Benchmark for AuBr3 (P21/c)

Formation energy: lab: -54.4 kJ/mol, or -0.141 eV/atom (formation enthalpy, 298 K); -53.26 kJ/mol, or -0.138 eV/atom (formation enthalpy, 298 K); -53 kJ/mol, or -0.137 eV/atom (formation enthalpy) | calculated: r2SCAN+rVV10 -0.162 eV/atom; rev-vdW-DF2 -0.359 eV/atom